At the SCAN level, Pd1 Ta1 (P4/nmm) shows an average DOS within approximately ±0.2 eV of the Fermi level of 0.502 states/eV per atom and an average Fermi velocity of 4.865 10⁵ m/s. At the BEEF-vdW level, Mo2PtRh (P4/mmm) shows an average DOS within approximately ±0.2 eV of the Fermi level of 0.771 states/eV per atom and an average Fermi velocity of 4.387 10⁵ m/s. According to HSE06, Y2RhGe (Amm2) (on the lattice of Y2AuGe) has an average DOS within approximately ±0.2 eV of the Fermi level of 0.617 states/eV per atom and an average Fermi velocity of 3.759 10⁵ m/s. According to mBEEF, Ta2NbWRu2 (Cmmm) (at 20 GPa) has an average DOS within approximately ±0.2 eV of the Fermi level of 0.595 states/eV per atom.